Simulation summary

triclinic Np₃PaCs₂O₁₂ (space group P1̄, No. 2) by r2SCAN+U -> cesium 5p occupation number per atom 6.0, Cs 5p-band center vs. VBM (occupied states) -7.52 eV, protactinium 6d occupation number per atom 1.6, Pa 6d-band center vs. VBM (occupied states) -3.62 eV, protactinium 5f occupation number per atom 1.5, Pa 5f-band center vs. VBM (occupied states) -2.30 eV
orthorhombic MnY₂B₁₀ (space group Pbam, No. 55) by r²SCAN -> yttrium 4d occupation number per atom 1.7, barycentre of the filled part of the Y 4d band referenced to the Fermi energy -4.26 eV, manganese 3d occupation number per atom 5.7, barycentre of the filled part of the Mn 3d band referenced to the Fermi energy -2.69 eV, boron 2p occupation number per atom 2.5, barycentre of the filled part of the B 2p band referenced to the Fermi energy -5.15 eV
monoclinic PuTlNa₂Cl₈ (space group P2/m, No. 10) by r2SCAN+U -> chlorine 3p occupation number per atom 5.5, Cl 3p-band center vs. VBM (occupied states) -2.55 eV
BaCaMgF6 (space group P-31c) by r²SCAN -> barium 5p occupation number per atom 5.9, Ba 5p-band center vs. VBM (occupied states) -8.20 eV, fluorine 2p occupation number per atom 5.8, F 2p-band center vs. VBM (occupied states) -0.86 eV
orthorhombic GaCoY (space group Pnma, No. 62) by r²SCAN -> gallium 4p occupation number per atom 2.5, barycentre of the filled part of the Ga 4p band referenced to the Fermi energy -2.34 eV
La4CoPd (space group C2/c) by r²SCAN -> palladium 4d occupation number per atom 9.2, barycentre of the filled part of the Pd 4d band referenced to the Fermi energy -3.41 eV
orthorhombic Bi₃Pt₂Ba₃ (space group Cmcm, No. 63) by r2SCAN+rVV10 -> barium 5p occupation number per atom 6.0, barycentre of the filled part of the Ba 5p band referenced to the Fermi energy -13.68 eV, platinum 5d occupation number per atom 9.3, barycentre of the filled part of the Pt 5d band referenced to the Fermi energy -2.67 eV, bismuth 6s occupation number per atom 1.8, barycentre of the filled part of the Bi 6s band referenced to the Fermi energy -10.77 eV
orthorhombic Pu₂NpF₁₁ (space group Ibam, No. 72) by r2SCAN+U -> neptunium 6d occupation number per atom 1.1, barycentre of the filled part of the Np 6d band referenced to the Fermi energy -6.32 eV, neptunium 5f occupation number per atom 3.5, barycentre of the filled part of the Np 5f band referenced to the Fermi energy -2.81 eV, plutonium 6d occupation number per atom 1.0, barycentre of the filled part of the Pu 6d band referenced to the Fermi energy -5.98 eV
triclinic C₁₂H₇Cl₃ (space group P1̄, No. 2) by r2SCAN+rVV10 -> carbon 2p occupation number per atom 3.0, hydrogen 1s occupation number per atom 0.7, H 1s-band center vs. VBM (occupied states) -5.79 eV, chlorine 3p occupation number per atom 5.1, Cl 3p-band center vs. VBM (occupied states) -3.59 eV
monoclinic Cu₃V₄Sc₂C₃ (space group C2/c, No. 15) by r²SCAN -> scandium 3d occupation number per atom 1.9, barycentre of the filled part of the Sc 3d band referenced to the Fermi energy -2.46 eV, vanadium 3d occupation number per atom 3.9, barycentre of the filled part of the V 3d band referenced to the Fermi energy -2.44 eV, copper 3d occupation number per atom 9.7, barycentre of the filled part of the Cu 3d band referenced to the Fermi energy -3.13 eV
monoclinic Pu₃AcCs₂O₁₂ (space group C2/m, No. 12) by r2SCAN+U -> plutonium 6d occupation number per atom 1.6, Pu 6d-band center vs. VBM (occupied states) -3.69 eV, plutonium 5f occupation number per atom 4.7, Pu 5f-band center vs. VBM (occupied states) -2.13 eV, oxygen 2p occupation number per atom 4.5, O 2p-band center vs. VBM (occupied states) -2.64 eV
hexagonal CoWP (space group P6̄2m, No. 189) by r²SCAN -> tungsten 5d occupation number per atom 5.3, barycentre of the filled part of the W 5d band referenced to the Fermi energy -3.38 eV, cobalt 3d occupation number per atom 7.9, barycentre of the filled part of the Co 3d band referenced to the Fermi energy -2.30 eV, phosphorus 3p occupation number per atom 3.5, barycentre of the filled part of the P 3p band referenced to the Fermi energy -6.08 eV
hexagonal Nb₃Bi₂Se₆ (space group P6₃/mcm, No. 193) by r2SCAN+rVV10 -> selenium 4p occupation number per atom 4.4, barycentre of the filled part of the Se 4p band referenced to the Fermi energy -3.36 eV
Cu8Al (space group I4/mmm) by r²SCAN -> copper 3d occupation number per atom 9.8, barycentre of the filled part of the Cu 3d band referenced to the Fermi energy -3.24 eV, aluminum 3p occupation number per atom 2.8, barycentre of the filled part of the Al 3p band referenced to the Fermi energy -4.24 eV
tetragonal Rh₃HfMg₂ (space group P4/mmm, No. 123) by r²SCAN -> hafnium 5d occupation number per atom 2.9, barycentre of the filled part of the Hf 5d band referenced to the Fermi energy -3.16 eV, rhodium 4d occupation number per atom 8.6, barycentre of the filled part of the Rh 4d band referenced to the Fermi energy -2.40 eV
cubic ThPdBa₂O₆ (space group Fm3̄m, No. 225) by r²SCAN -> barium 5p occupation number per atom 5.9, Ba 5p-band center vs. VBM (occupied states) -11.22 eV, palladium 4d occupation number per atom 7.8, Pd 4d-band center vs. VBM (occupied states) -3.27 eV, thorium 6d occupation number per atom 1.7, Th 6d-band center vs. VBM (occupied states) -2.91 eV
rhombohedral ZnCu₂PtSc₄ (space group R3̄m, No. 166) by r²SCAN -> scandium 3d occupation number per atom 2.0, barycentre of the filled part of the Sc 3d band referenced to the Fermi energy -2.09 eV, platinum 5d occupation number per atom 9.0, barycentre of the filled part of the Pt 5d band referenced to the Fermi energy -4.05 eV, copper 3d occupation number per atom 9.7, barycentre of the filled part of the Cu 3d band referenced to the Fermi energy -3.24 eV
tetragonal Sn₃GaPd₄Y₂ (space group P4̄m2, No. 115) by r²SCAN -> yttrium 4d occupation number per atom 1.9, barycentre of the filled part of the Y 4d band referenced to the Fermi energy -2.11 eV, palladium 4d occupation number per atom 9.3, barycentre of the filled part of the Pd 4d band referenced to the Fermi energy -3.51 eV, gallium 4s occupation number per atom 1.2, barycentre of the filled part of the Ga 4s band referenced to the Fermi energy -6.67 eV
tetragonal CuPt₃Ca₂Sb₄ (space group P4̄m2, No. 115) by r²SCAN -> antimony 5p occupation number per atom 3.7, barycentre of the filled part of the Sb 5p band referenced to the Fermi energy -3.86 eV
tetragonal Pd₂CaAsP (space group I4/mmm, No. 139) by r²SCAN -> phosphorus 3p occupation number per atom 4.0, barycentre of the filled part of the P 3p band referenced to the Fermi energy -3.74 eV
monoclinic C₆H₄Ag₂N₄ (space group P2₁/c, No. 14) by r2SCAN+rVV10 -> silver 4d occupation number per atom 9.7, Ag 4d-band center vs. VBM (occupied states) -3.30 eV, carbon 2p occupation number per atom 2.8, C 2p-band center vs. VBM (occupied states) -5.36 eV, nitrogen 2p occupation number per atom 3.4, N 2p-band center vs. VBM (occupied states) -5.02 eV
triclinic AgClF₂ (space group P1̄, No. 2) by r2SCAN+rVV10 -> silver 4d occupation number per atom 9.3, Ag 4d-band center vs. VBM (occupied states) -2.51 eV, chlorine 3p occupation number per atom 4.8, Cl 3p-band center vs. VBM (occupied states) -2.11 eV, fluorine 2p occupation number per atom 5.6, F 2p-band center vs. VBM (occupied states) -3.43 eV
monoclinic KYbN₄H₈ (space group C2/c, No. 15) by r²SCAN -> nitrogen 2p occupation number per atom 4.4, N 2p-band center vs. VBM (occupied states) -2.97 eV, hydrogen 1s occupation number per atom 0.4, H 1s-band center vs. VBM (occupied states) -5.77 eV
orthorhombic AlFe₁₄Ti (space group Cmmm, No. 65) by r²SCAN -> titanium 3d occupation number per atom 3.0, barycentre of the filled part of the Ti 3d band referenced to the Fermi energy -2.19 eV, iron 3d occupation number per atom 6.8, barycentre of the filled part of the Fe 3d band referenced to the Fermi energy -2.34 eV, aluminum 3p occupation number per atom 2.8, barycentre of the filled part of the Al 3p band referenced to the Fermi energy -3.62 eV
rhombohedral Ba₂Au₆SiBi (space group R3̄m, No. 166) by r²SCAN -> barium 5p occupation number per atom 6.0, barycentre of the filled part of the Ba 5p band referenced to the Fermi energy -14.29 eV, gold 5d occupation number per atom 9.7, barycentre of the filled part of the Au 5d band referenced to the Fermi energy -4.75 eV, silicon 3p occupation number per atom 3.3, barycentre of the filled part of the Si 3p band referenced to the Fermi energy -4.39 eV
monoclinic PuNpSr₂O₆ (space group P2₁/c, No. 14) by r2SCAN+U -> neptunium 6d occupation number per atom 1.5, Np 6d-band center vs. VBM (occupied states) -4.02 eV, neptunium 5f occupation number per atom 3.8, Np 5f-band center vs. VBM (occupied states) -1.01 eV, plutonium 6d occupation number per atom 1.5, Pu 6d-band center vs. VBM (occupied states) -4.01 eV
tetragonal AmAg₂KTe₄ (space group I4mm, No. 107) by r2SCAN+rVV10 -> potassium 3p occupation number per atom 6.0, barycentre of the filled part of the K 3p band referenced to the Fermi energy -14.39 eV, silver 4d occupation number per atom 9.9, barycentre of the filled part of the Ag 4d band referenced to the Fermi energy -4.50 eV, americium 6d occupation number per atom 2.0, americium 5f occupation number per atom 6.7
tetragonal Ga₄Au₄La (space group P4₂/nmc, No. 137) by r²SCAN -> lanthanum 5d occupation number per atom 2.0, barycentre of the filled part of the La 5d band referenced to the Fermi energy -2.53 eV, lanthanum 4f occupation number per atom 0.2, barycentre of the filled part of the La 4f band referenced to the Fermi energy -1.84 eV, gold 5d occupation number per atom 9.5, barycentre of the filled part of the Au 5d band referenced to the Fermi energy -5.24 eV
Na3Tl3CoBr8 (space group R-3m) by r2SCAN+U+rVV10 -> thallium 6s occupation number per atom 1.9, Tl 6s-band center vs. VBM (occupied states) -3.71 eV, thallium 6p occupation number per atom 0.8, cobalt 3d occupation number per atom 7.2, Co 3d-band center vs. VBM (occupied states) -3.82 eV, bromine 4p occupation number per atom 5.5
monoclinic NbMn₂Ba₃O₉ (space group C2/m, No. 12) by r2SCAN+U -> oxygen 2p occupation number per atom 5.1, O 2p-band center vs. VBM (occupied states) -2.69 eV
orthorhombic K₃RbF₄ (space group Cmmm, No. 65) by r²SCAN -> rubidium 4p occupation number per atom 6.0, Rb 4p-band center vs. VBM (occupied states) -7.16 eV, potassium 3p occupation number per atom 6.0, K 3p-band center vs. VBM (occupied states) -9.82 eV, fluorine 2p occupation number per atom 5.8, F 2p-band center vs. VBM (occupied states) -0.31 eV
triclinic Cr₂NiO₆ (space group P1̄, No. 2) by r2SCAN+U -> nickel 3d occupation number per atom 8.1, Ni 3d-band center vs. VBM (occupied states) -2.90 eV, chromium 3d occupation number per atom 3.9, Cr 3d-band center vs. VBM (occupied states) -4.10 eV, oxygen 2p occupation number per atom 4.8, O 2p-band center vs. VBM (occupied states) -3.65 eV